With HSE06-D3(BJ)//r²SCAN+rVV10, we obtain for the etch step *Ga + *OH + HCl(g) → *Ga-Cl + H2O(g) (HCl turning OH into H2O) on hydroxylated β-Ga2O3(010), with 5.8 terminal OH and 5.8 bridging OH per nm² (cell area 1.37 nm²) (remark: not checked against measurements) an E(separated products) − E(separated reactants) of -0.57 eV, an overall reaction energy at the best site identified (reactants and products both separated) of -0.70 eV, an energy change on forming the adsorbed products from the separated reactants of -1.33 eV and a desorption energy E<sub>des</sub> of the volatile product of 0.76 eV.

Calculations on the band of the O-H stretch of OH bonded to Hf (2 modes per cell) at the reacting site before the step Mo(CO)6 → Mo(CO)5* + CO on hydroxylated monoclinic HfO<sub>2</sub>(-111) with terminal and bridging OH densities of 2.3 and 2.3 nm⁻² respectively (1.3 nm² surface cell) with r²SCAN+rVV10 (remark: not checked against measurements) yield an IR band intensity per simulation cell (electric field along the surface normal) of 27 km/mol.

Calculations on interstitial chlorine in amorphous InGaZnO<sub>4</sub> (charge -1, as a chloride ion, with Cl bonded to Ga at 2.35 Å, Zn at 2.54 Å) with r2SCAN meta-GGA (remark: a learned potential made the glass) yield a highest harmonic frequency from a partial Hessian of the defect atoms only of 242 1/cm and a q<sub>Bader</sub> of that Cl of -0.67 e.

With r²SCAN+rVV10, we obtain for acetone adsorbed on α-quartz SiO2(0001) with 9.7 geminal silanols per nm² (intact molecule, surface coverage 0.70 nm^-2) a shortest O-H···O hydrogen bond length, from surface H to acceptor O of 1.59 Å, a largest change in C-C bond length on adsorption of -0.014 Å and a largest-magnitude change in C-O bond length on adsorption (signed) of 0.012 Å.

Calculations on gaseous RhOCl(CO) with ωB97M-V//ωB97X-D3(BJ) yield a ground-state multiplicity of 3.

Calculations on an O vacancy (charge +1; the missing O was bonded to 1 In and 2 Ga; nearest metals Ga at 1.5 Å, Ga at 2.5 Å, In at 2.6 Å, In at 3.4 Å and Ga at 3.6 Å) in amorphous In-Ga oxide (In:Ga = 1:5) with LAK on r²SCAN geometries (remark: not checked against measurements; a learned potential made the glass; this form is never the stable one in HSE06) yield a standard deviation of the full EPR spectrum due to In, Ga and H hyperfine splittings of 136.1 mT, an overall ESR hyperfine broadening from In, Ga and H nuclei (standard deviation σ, single dominant nucleus excluded) of 15.2 mT and an unpaired-spin participation ratio relative to the cell size (about 180 atoms) of 0.024.

With r2SCAN meta-GGA, we obtain for an O atom (bonded to 2 Ga and 1 Zn; 3.53 Å from the defect) at an O vacancy holding one H (charge -1; as H on metal; the missing O was bonded to 1 In, 1 Ga and 1 Zn; nearest metals Ga at 1.7 Å, In at 2.1 Å, Zn at 2.5 Å, Ga at 2.9 Å and Ga at 3.1 Å) in amorphous In-Ga-Zn oxide (In:Ga:Zn = 1:2:1) (remark: not checked against measurements; a learned potential made the glass; it may ionize in a larger cell; metals trap two of the electrons, and in HSE06 such forms are almost never as stable as charge +1; without the cell's charged background, about 0.2 eV higher per unit of positive charge; with the core hole its sign may differ) an initial-state O 1s core-level binding energy shift relative to the O average in the defect-free film of 0.09 eV and an O 1s binding energy shift in the initial-state approximation, relative to the same atom without the defect of -0.07 eV.

With RPBE//r²SCAN+rVV10, we obtain for the removal of one surface atom as CuCl(g) on initially bare Cu(100), after adsorbing 7.9 Cl per nm² (1.01 nm² cell) (remark: not checked against measurements; an upper bound) a removal energy of the most easily removed site found, with surface species providing any ligands of 2.12 eV.

With CCSD(T)//ωB97X-D3(BJ), we obtain for the unimolecular gas-phase decomposition of Mg(CF<sub>3</sub>)Cl to MgCl + CF<sub>3</sub> (remark: not checked against measurements) a BDE at 0 K of 2.83 eV.

With HSE06 on r²SCAN+rVV10 geometries, we obtain for orthorhombic Pca2_1 HfO<sub>2</sub>:Sc (6.25% of cation sites) with compensating vacancies on 1.56% and additional uncompensated vacancies on 1.56% of the O sites (stress-free, single Hf<sub>30</sub>Sc<sub>2</sub>O<sub>62</sub> special quasirandom structure, collective polarization reversal through the Pbcm intermediate with oxygen crossing the cation planes) (remark: not checked against measurements) a polarization switching barrier of 196.7 meV per formula unit.

With PBEsol ΔSCF on r²SCAN+rVV10 geometries, we obtain for a surface Mo atom (bonded to H, O and 10 Mo, and to C of the adsorbate; 1.1 Å below the adsorbate-free surface's top heavy atom) beside reacted imidazole (split into C3H3N2 (on Mo) and H (on Mo)) on Mo(110)-(2×1) with 0.5 ML of O in threefold hollow sites (adsorbed at a surface density of 0.89 × 10¹⁴ per cm²) (remark: its lab check passed, but had no case like this; other products may be lower) a Mo 3d5/2 binding energy (referenced to the Fermi level, calibrated to one measured line) of 227.99 eV and a molybdenum 3d5/2 core-electron binding energy shift (ΔCEBE) from the same level in the substrate of 0.10 eV.

Calculations on the S interstitial defect inside an unsupported 2H-WS<sub>2</sub> monolayer with 4% in-plane biaxial tensile strain with dielectric-dependent range-separated hybrid r²SCAN (remark: the same atoms are lower as another defect; an unsure charge correction; such values missed their lab check) yield a charge-state transition level (2-/0) referenced to the VBM of 2.10 eV, a charge-state transition level (2-/0) under the CBM of -0.19 eV and an ε(0/-2) vs. vacuum of -4.07 eV.

Calculations on a Zn atom (bonded to 4 O; 3.90 Å from the defect) at an O vacancy holding two H (charge +2; as one H on metal and a hydroxyl; the missing O was bonded to 3 In and 1 Zn; nearest metals In at 2.0 Å, In at 2.5 Å, In at 2.6 Å, Zn at 2.6 Å and In at 3.6 Å) in amorphous In-Ga-Zn oxide (In:Ga:Zn = 5:1:3) with LAK on r²SCAN geometries (remark: such values missed their lab check; a learned potential made the glass) yield a QCC C_Q for Zn-67 of 25.3 MHz.

With CCSD(T)//PBE0-D3(BJ), we obtain for the gas-phase reaction Zr(MeCp)2Me(OMe) + HF → Zr(MeCp)2F(OMe) + CH4 (remark: not checked against measurements) an enthalpy change of the reaction at 298 K of -199.8 kJ mol⁻¹.

With PBE0-D3(BJ)//ωB97X-D3(BJ), we obtain for gaseous GeMe2(SiH3) (name: dimethyl(silyl)germanium) (remark: not checked against measurements) a vertical ionization energy of 7.33 eV, an adiabatic ionization energy of 6.51 eV, an EA_v of 0.78 eV, an AEA of 1.54 eV and a VDE (anion) of 2.13 eV.

Calculations on the reaction of aqueous HF with Si(GeH<sub>3</sub>)<sub>2</sub>F-H (a cluster model of SiGe) that breaks the Si-H bond (with 3 extra explicit water molecules and 1 M etchant, via an associative route) with PBE0-D3(BJ)/SMD//B3LYP-D4 (remark: this method missed its lab check) yield a relative Gibbs energy of the pre-reactive complex (25 °C, separated reactants as zero) of 27.7 kJ mol⁻¹, a first transition-state free energy with respect to infinitely separated reactants (silicon–fluorine bond formation and hydrogen transfer, 25 °C) of 30.8 kJ mol⁻¹, a Gibbs free energy of the intermediate (adduct) relative to the separated reactants at 25 °C of 29.1 kJ mol⁻¹, a free energy of the Si–H cleavage/H-transfer transition state TS2 at 25 °C relative to the reactants at infinite separation of 58.6 kJ mol⁻¹ and a ΔG(separated reactants → product complex) at 25 °C of -41.8 kJ mol⁻¹.